Relaxed structures from a DFT study of Pd at the Σ11 (113)[1-10] symmetric tilt grain boundary in fcc Ir

They can include metastable forms and reference structures, such as a clean host or a free molecule. Learned potentials proposed many of the starting structures, and made any amorphous part.

A slab (154 Ir and 1 Pd atoms), relaxed in r2SCAN with the first 21 atoms held:
155
Lattice="9.5158 -4.5086 0 0 9.0173 0 0 0 37.1" pbc="T T F"
Ir 2.036 0.199 17.839
Ir 4.755 0.199 17.839
Ir 7.474 0.199 17.839
Ir 0.677 4.708 17.839
Ir 3.396 4.707 17.839
Ir 6.114 4.707 17.839
Ir 8.833 4.707 17.839
Ir 7.474 -2.278 19.133
Ir 0.677 2.231 19.133
Ir 3.396 2.231 19.133
Ir 6.114 2.231 19.133
Ir 8.833 2.231 19.133
Ir 2.036 6.739 19.133
Ir 4.755 6.739 19.133
Ir 2.036 0.206 20.416
Ir 4.755 0.206 20.416
Ir 7.474 0.206 20.416
Ir 0.677 4.715 20.416
Ir 3.396 4.715 20.416
Ir 6.114 4.715 20.416
Ir 8.833 4.715 20.416
Pd 2.035 0.274 5.27
Ir 4.77 -2.22 6.478
Ir 7.473 -2.21 6.483
Ir 0.676 2.317 6.469
Ir 3.395 2.316 6.468
Ir 6.115 2.298 6.483
Ir 8.818 2.289 6.477
Ir 2.036 6.81 6.464
Ir 0.64 -0.203 7.437
Ir 3.427 -0.204 7.439
Ir 6.126 -0.189 7.393
Ir 8.829 -0.188 7.381
Ir 2.033 4.335 7.4
Ir 4.753 4.319 7.382
Ir 7.458 4.321 7.394
Ir 6.116 -2.697 8.661
Ir 8.834 -2.696 8.66
Ir 2.036 1.82 8.666
Ir 4.752 1.813 8.659
Ir 7.472 1.812 8.662
Ir 0.675 6.322 8.658
Ir 3.396 6.321 8.657
Ir 2.037 -0.619 9.802
Ir 4.754 -0.614 9.782
Ir 7.475 -0.62 9.796
Ir 0.677 3.893 9.787
Ir 3.397 3.893 9.787
Ir 6.115 3.889 9.796
Ir 8.836 3.894 9.783
Ir 7.474 -3.079 10.944
Ir 0.677 1.433 10.942
Ir 3.392 1.433 10.942
Ir 6.111 1.43 10.944
Ir 8.829 1.432 10.94
Ir 2.035 5.939 10.941
Ir 4.758 5.941 10.94
Ir 3.399 -1.027 12.098
Ir 6.12 -1.03 12.106
Ir 8.833 -1.027 12.097
Ir 2.035 3.483 12.096
Ir 4.754 3.482 12.097
Ir 7.466 3.479 12.106
Ir 0.671 7.99 12.098
Ir 8.834 -3.486 13.274
Ir 2.036 1.025 13.273
Ir 4.755 1.023 13.274
Ir 7.474 1.024 13.272
Ir 0.677 5.533 13.273
Ir 3.395 5.533 13.273
Ir 6.114 5.532 13.273
Ir 4.754 -1.439 14.424
Ir 7.476 -1.44 14.431
Ir 0.677 3.07 14.424
Ir 3.394 3.07 14.424
Ir 6.111 3.068 14.43
Ir 8.832 3.07 14.425
Ir 2.036 7.579 14.423
Ir 0.675 0.617 15.577
Ir 3.395 0.617 15.576
Ir 6.114 0.615 15.579
Ir 8.833 0.617 15.577
Ir 2.035 5.126 15.578
Ir 4.753 5.127 15.577
Ir 7.472 5.124 15.579
Ir 6.115 -1.842 16.788
Ir 8.834 -1.841 16.785
Ir 2.037 2.666 16.788
Ir 4.756 2.667 16.785
Ir 7.475 2.667 16.787
Ir 0.678 7.176 16.787
Ir 3.396 7.176 16.787
Ir 6.114 -1.836 21.468
Ir 8.833 -1.837 21.468
Ir 2.036 2.672 21.469
Ir 4.755 2.672 21.468
Ir 7.473 2.672 21.468
Ir 0.677 7.181 21.468
Ir 3.395 7.181 21.468
Ir 0.677 0.623 22.691
Ir 3.395 0.623 22.69
Ir 6.114 0.623 22.69
Ir 8.833 0.623 22.691
Ir 2.036 5.132 22.691
Ir 4.755 5.132 22.691
Ir 7.474 5.132 22.69
Ir 4.755 -1.432 23.815
Ir 7.474 -1.432 23.815
Ir 0.677 3.076 23.815
Ir 3.396 3.076 23.815
Ir 6.115 3.076 23.815
Ir 8.833 3.076 23.815
Ir 2.036 7.585 23.815
Ir 8.833 -3.48 25.004
Ir 2.036 1.028 25.004
Ir 4.755 1.028 25.004
Ir 7.474 1.028 25.005
Ir 0.677 5.537 25.004
Ir 3.396 5.537 25.004
Ir 6.114 5.537 25.005
Ir 3.394 -1.022 26.151
Ir 6.113 -1.022 26.151
Ir 8.832 -1.022 26.151
Ir 2.035 3.487 26.151
Ir 4.753 3.487 26.151
Ir 7.472 3.487 26.151
Ir 0.676 7.995 26.151
Ir 7.474 -3.069 27.312
Ir 0.677 1.439 27.312
Ir 3.396 1.439 27.312
Ir 6.115 1.44 27.312
Ir 8.833 1.439 27.312
Ir 2.036 5.948 27.312
Ir 4.755 5.948 27.312
Ir 2.036 -0.64 28.427
Ir 4.755 -0.64 28.427
Ir 7.474 -0.64 28.427
Ir 0.677 3.868 28.427
Ir 3.396 3.868 28.427
Ir 6.115 3.868 28.427
Ir 8.833 3.868 28.427
Ir 6.112 -2.631 29.716
Ir 8.831 -2.631 29.716
Ir 2.034 1.878 29.716
Ir 4.753 1.878 29.716
Ir 7.472 1.878 29.716
Ir 0.674 6.387 29.716
Ir 3.393 6.387 29.716
Ir 0.677 -0.146 30.603
Ir 3.396 -0.146 30.603
Ir 6.114 -0.146 30.603
Ir 8.833 -0.146 30.603
Ir 2.036 4.362 30.603
Ir 4.755 4.362 30.603
Ir 7.474 4.362 30.603

A slab (153 Ir and 1 Pd atoms), relaxed in r2SCAN with the first 21 atoms held:
154
Lattice="9.5158 -4.5086 0 0 9.0173 0 0 0 37.1" pbc="T T F"
Ir 2.036 0.199 17.839
Ir 4.755 0.199 17.839
Ir 7.474 0.199 17.839
Ir 0.677 4.708 17.839
Ir 3.396 4.707 17.839
Ir 6.114 4.707 17.839
Ir 8.833 4.707 17.839
Ir 7.474 -2.278 19.133
Ir 0.677 2.231 19.133
Ir 3.396 2.231 19.133
Ir 6.114 2.231 19.133
Ir 8.833 2.231 19.133
Ir 2.036 6.739 19.133
Ir 4.755 6.739 19.133
Ir 2.036 0.206 20.416
Ir 4.755 0.206 20.416
Ir 7.474 0.206 20.416
Ir 0.677 4.715 20.416
Ir 3.396 4.715 20.416
Ir 6.114 4.715 20.416
Ir 8.833 4.715 20.416
Ir 4.755 -2.202 6.493
Ir 7.474 -2.202 6.493
Ir 0.677 2.306 6.493
Ir 3.395 2.306 6.493
Ir 6.114 2.306 6.493
Ir 8.833 2.306 6.493
Ir 2.036 6.815 6.493
Ir 0.674 -0.18 7.389
Ir 3.393 -0.18 7.389
Ir 6.112 -0.18 7.389
Ir 8.831 -0.18 7.389
Ir 2.034 4.328 7.389
Ir 4.752 4.328 7.389
Ir 7.471 4.328 7.389
Ir 6.114 -2.697 8.665
Ir 8.833 -2.697 8.665
Ir 2.036 1.812 8.665
Ir 4.755 1.812 8.665
Ir 7.473 1.812 8.665
Ir 0.676 6.321 8.665
Ir 3.395 6.321 8.665
Ir 2.037 -0.617 9.792
Ir 4.756 -0.617 9.792
Ir 7.475 -0.617 9.792
Ir 0.678 3.892 9.792
Ir 3.397 3.892 9.792
Ir 6.116 3.892 9.792
Ir 8.834 3.892 9.792
Ir 7.473 -3.077 10.942
Ir 0.676 1.432 10.942
Ir 3.394 1.432 10.942
Ir 6.113 1.432 10.943
Ir 8.832 1.432 10.942
Ir 2.035 5.941 10.942
Ir 4.754 5.941 10.942
Ir 3.395 -1.027 12.098
Ir 6.113 -1.027 12.098
Ir 8.832 -1.027 12.098
Ir 2.035 3.481 12.098
Ir 4.754 3.481 12.098
Ir 7.473 3.481 12.098
Ir 0.676 7.99 12.098
Ir 8.833 -3.484 13.275
Ir 2.036 1.024 13.275
Ir 4.755 1.024 13.275
Ir 7.474 1.024 13.275
Ir 0.677 5.533 13.275
Ir 3.396 5.533 13.275
Ir 6.114 5.533 13.275
Ir 4.754 -1.438 14.425
Ir 7.473 -1.438 14.425
Ir 0.676 3.07 14.425
Ir 3.395 3.07 14.424
Ir 6.114 3.07 14.425
Ir 8.832 3.07 14.425
Ir 2.036 7.579 14.425
Ir 0.676 0.617 15.578
Ir 3.395 0.617 15.578
Ir 6.114 0.617 15.578
Ir 8.833 0.617 15.578
Ir 2.035 5.126 15.578
Ir 4.754 5.126 15.578
Ir 7.473 5.126 15.578
Ir 6.116 -1.842 16.788
Ir 8.834 -1.841 16.787
Ir 2.037 2.667 16.787
Ir 4.756 2.667 16.787
Ir 7.475 2.667 16.788
Ir 0.678 7.176 16.787
Ir 3.397 7.176 16.787
Ir 6.115 -1.836 21.469
Ir 8.834 -1.836 21.468
Ir 2.036 2.672 21.467
Ir 4.754 2.673 21.467
Ir 7.473 2.673 21.469
Ir 0.677 7.18 21.467
Ir 3.395 7.18 21.467
Ir 0.676 0.622 22.687
Ir 3.396 0.622 22.688
Ir 6.109 0.624 22.696
Ir 8.834 0.623 22.692
Ir 2.036 5.131 22.691
Ir 4.755 5.131 22.692
Ir 7.478 5.133 22.696
Ir 4.754 -1.434 23.813
Ir 7.473 -1.431 23.815
Ir 0.677 3.075 23.815
Ir 3.395 3.075 23.815
Ir 6.115 3.078 23.815
Ir 8.835 3.074 23.813
Ir 2.036 7.586 23.815
Ir 8.83 -3.48 25.001
Ir 2.036 1.029 25.003
Ir 4.758 1.028 25
Ir 7.477 1.032 25.001
Ir 0.677 5.535 25.005
Ir 3.394 5.535 25.005
Ir 6.112 5.54 25.001
Ir 3.392 -1.022 26.15
Ir 6.112 -1.024 26.153
Ir 8.832 -1.022 26.153
Ir 2.035 3.487 26.165
Ir 4.753 3.486 26.153
Ir 7.473 3.485 26.153
Ir 0.677 7.995 26.15
Ir 7.473 -3.069 27.303
Ir 0.673 1.438 27.295
Ir 3.4 1.439 27.296
Ir 6.115 1.439 27.303
Ir 8.84 1.435 27.311
Ir 4.749 5.944 27.311
Ir 2.036 5.956 27.318
Ir 2.036 -0.61 28.426
Ir 4.746 -0.631 28.423
Ir 7.478 -0.647 28.424
Ir 0.678 3.871 28.439
Ir 3.393 3.872 28.439
Ir 6.111 3.862 28.424
Ir 8.842 3.879 28.423
Ir 6.124 -2.638 29.712
Ir 8.809 -2.648 29.716
Ir 4.774 1.861 29.713
Ir 7.459 1.87 29.712
Ir 0.645 6.412 29.732
Ir 3.42 6.411 29.729
Pd 2.034 1.931 29.847
Ir 0.679 -0.18 30.616
Ir 3.393 -0.18 30.616
Ir 6.121 -0.164 30.603
Ir 8.843 -0.147 30.597
Ir 7.466 4.344 30.604
Ir 4.744 4.362 30.597
Ir 2.036 4.455 30.607
